DFT results

Crystal & Space group & Case & Functional & Result \\
\hline
Pd3Te2 & Cmcm & (110) surface & DFT-r2SCAN & surface energy per unit area 0.5 J m⁻² \\
SnGaNaS$_4$ & I$\bar{4}$, no. 82 & - & DFT-r2SCAN & magnetic moment per atom 0.0 μB per atom \\
IrOsThAsP (001) & P4/nmm, no. 129 & - & PET-MAD & MLIP molecular adsorption energy of N$_2$ (MLIP-relaxed structures) -1.87 eV \\
AlY (211) & Pm$\bar{3}$m, no. 221 & - & r²SCAN+rVV10 & surface energy per unit area 1.4 J m⁻² \\